compound  space group  system  functional  cell length a [angstrom]  lattice constant c [angstrom]  D_calc [g/cm^3]  average nearest-neighbor distance [angstrom]  shortest center-to-vertex distance in the S coordination polyhedron [angstrom]  maximum first-shell S–neighbour separation r_max [angstrom]
CdHgS2  R3m  +1.2% biaxial strain in the (0001) plane  r2SCAN meta-GGA  4.234  20.20  5.991  2.566  2.560  2.582